DFT results

crystal  system  functional  remark  result
zinc-blende GeSi  Li interstitial (Li_{i}), using elemental reference phases for the atomic chemical potentials  r²SCAN with HSE06 band edges  a lower state may be missing; not checked against measurements  energy of defect formation with the Fermi level at the gap centre 0.08 eV; defect charge state q (EF at midgap) 1 e
tetragonal perovskite barium titanate  Sb atom occupying a Ba lattice site (Sb_{Ba}), using elemental reference phases for the atomic chemical potentials  HSE06  the perfect host is probably unstable at 0 K; not checked against measurements  energy of defect formation with the Fermi level at the gap centre 3.68 eV; defect charge state q (EF at midgap) 1 e; charge-state +3 formation energy (EF at the VB maximum) 0.75 eV; charge-state +1 formation energy (EF at the VB maximum) 2.00 eV